PBEsol gives TaGaSrO5 (space group #15) an average electron effective mass of 0.66 m₀. HSE12s gives a (100)-oriented surface of Ga2Zn2Y (space group #129) (film 4.1 angstroms in thickness) a vacuum work function of 4.0 eV. r²SCAN predicts that a Si_Ga center (3-fold site) in Ga5InSrBa4 (space group #187) (substitution level 1/20) has an energy of substitution of 0.3 eV. HSE06+D3 gives a freestanding sheet of ZrHf2Se4Te2 (space group #8) (2-layer slab) a calculated minimum direct band gap of 0.727 eV. HSEsol+SOC gives an O_N center (next to 6 Mo) in AlMoTiN (space group #164) (substitution level 1/8) an electronic density of states near the Fermi level (within about 0.4 eV) of 0.354 states/eV per atom. SCAN predicts that a Mg_Cd[0] center (site 2 of 2) in Cd3Mg5S8 (space group #81) (relative to the pure elements, supercell of 32 atoms) (remark: doubtful: it includes the strain energy of another functional's geometry) has a formation energy E_f of -1.8 eV. r²SCAN predicts that F substituting for O in Mg2ZrO4 (space group I41/amd) (1 in 16) has a total spin magnetic moment of the cell of 1 μ_B and a largest local magnetic moment (spin contribution) of 0.222 μ_B. r²SCAN gives In3Al2P4As (space group C2) a separation of the closest pair of atoms of 2.363 Å.